DFT results

rev-vdW-DF2//r2SCAN+rVV10 run on GaAs(110) with full OH coverage of the surface Ga sites and full H coverage of the surface As sites (one per site), reaction O-H* + HfCl4 → O-HfCl3* + HCl (first ligand exchange), 1.35 nm² cell (remark: not checked against measurements) finished: adsorption energy of the reactant before it reacts (negative values mean binding) = -1.46 eV, energy change on going from the separated reactants to the separated products = -0.81 eV, energy of the adsorbed products relative to the separated reactants, before desorption = -0.97 eV, desorption energy of the volatile product = 0.17 eV
r2SCAN+rVV10 on rev-vdW-DF2 geometries run on bare monoclinic WO3(001), ordered monolayer of the carboxylic acid C12H24O2 (R-COOH → RCOO* + H*, R = undecyl, H* on a surface anion), 3.69 molecules per nm², 2 per cell (remark: not checked against measurements; protons moved, so the layer isn't quite the equation's product) finished: reaction energy per molecule relative to the uncoated surface and gas-phase molecules (negative = favorable) = -2.23 eV
PW6B95-D3(BJ)//ωB97X-D3(BJ) run on reactant complex of the gas-phase abstraction Ru(PhEt)(chd) + H → Ru(cyclo[CH2CHCHCHCHCH])(PhEt) + H2, doublet; PhEt: ethylbenzene, chd: 1,3-cyclohexadiene (remark: not checked against measurements) finished: enthalpy change from the free reactants at 298 K = -76.2 kJ/mol
B2GP-PLYP-D3(BJ)//ωB97X-D3(BJ) run on ion-pair production in the gas phase (e + Ta(SH)4 → Ta(SH)3⁺ + SH⁻ + e) (remark: not checked against measurements) finished: thermochemical onset at 0 K = 8.60 eV
r2SCAN+rVV10 run on clean (110) surface of tungsten, reaction Si2Cl6 → Si2Cl3* + Cl* + Cl* + Cl* (in which further bonds part too), 1.13 nm² cell finished: dTS(Si–Cl) of the bond cleaved in the reaction = 2.07 angstrom, lower bound on the magnitude of the imaginary vibrational frequency at the transition state = 119 cm-1, ΔZPE‡ relative to the separated reactants = -0.01 eV
DFT-HSE06 run on BN (#216), point defect B_{N}, in its lowest form at each charge (remark: not checked against measurements) finished: relaxation volume (charge state -1, electron reservoir at the VBM) = 4.8 Å³, defect relaxation volume in charge state -1 at EF = E_CBM = 4.2 Å³, linear strain dependence of the formation energy under in-plane biaxial tension on (001), defect charge -1, Fermi level pinned at the valence band edge = -187 meV/%, strain sensitivity of the defect formation energy under [110] uniaxial tensile stress, signed minimum over orientations (q = -1, Fermi level at VBM) = -119 meV/%, maximum strain derivative of the defect formation energy over orientations, uniaxial tension along [110], charge state -1, Fermi level at the VBM = -70 meV/%
PBE0-D3(BJ) on r2SCAN+rVV10 geometries run on hydrogenated amorphous silicon carbide (SiC:H) with 42% H (modelled as Si40C44H60), reaction Si-H + HCl → Si-Cl + H2 of one molecule with one Si-H bond, at one 1.49 Å bond picked for a low transition state and for a low product, with the attacked Si bonded to 1 H and 3 C, and the leaving H to 1 Si (remark: barely checked against measurements; the glass is a bond-switching model; probably about 0.2 eV too low, to judge by coupled cluster on molecules) finished: barrier height ΔE‡ relative to the infinitely separated molecule and glass = 0.70 eV, ΔE‡ relative to the molecule's lowest minimum beside the bond = 0.71 eV
RPBE//r2SCAN+rVV10 run on clean Si(001)-2×1 having a lone gallium atom in the subsurface position just under the site, reaction SiH3CH3(g) → SiH2CH3* + H* (dissociative adsorption) at the two atoms of one dimer (bare Si and bare Si), 2.36 nm² cell (remark: not checked against measurements) finished: adsorption energy of the reactant before it reacts (negative values mean binding) = 0.09 eV, E(product) − E(separated reactants) = -1.62 eV
PBE0-D3(BJ)/SMD//B3LYP-D4 with no outer waters and a literature proton hydration energy run on the aqueous half-reaction [Cu(C4H13N3)(H2O)2]²⁺ + e⁻ ⇌ [Cu(C4H13N3)(H2O)]⁺ + H2O, ligand, in any protonation state: diethylenetriamine (remark: the same calculation in ωB97M-V/SMD missed its lab check; the method's mean absolute error on like measurements is 0.38 V) finished: standard electrode potential vs SHE = -0.26 V
rev-vdW-DF2 run on otherwise clean Si(001)-2×1, band of the Ge-Si stretch of SiH bonded to Ge and two Si (mixed with the motion of the slab's own bonds; one mode per cell) at the reacting site after the step SiH2* → SiH* + H* (bridging neighbouring atoms of two dimers in one row (Si and Ge)), 2.4 nm² cell (remark: the product may have lower forms; less sure, as it couples to atoms that were held) finished: wave number (harmonic) = 293 cm-1
scalar-relativistic Hartree-Fock run on an isolated pair of neutral Pt and Bi atoms, lowest electronic state found, spin-unrestricted (remark: unlike r2SCAN's) finished: net number of unpaired electrons at 1.5 Å = 3, net number of unpaired electrons at 1.6 Å = 3, net number of unpaired electrons at 2.2 Å = 3, net number of unpaired electrons at 2.4 Å = 3
DFT-r2SCAN run on sapphire (Al2O3), point defect Os_{Al}, charge -1 finished: average net Bader charge of 6 oxygen atoms at a distance of 2.1 Å from the defect centre = -1.55 e, QTAIM charge of a single Al atom 2.6 Å away from the defect centre = 2.51 e, average net Bader charge of 3 aluminum atoms at a distance of 2.8 Å from the defect centre = 2.51 e, average net Bader charge of 3 oxygen atoms at a distance of 3.3 Å from the defect centre = -1.67 e, average net Bader charge of 3 aluminum atoms at a distance of 3.3 Å from the defect centre = 2.51 e, average net Bader charge of 2 aluminum atoms at a distance of 3.6 Å from the defect centre = 2.51 e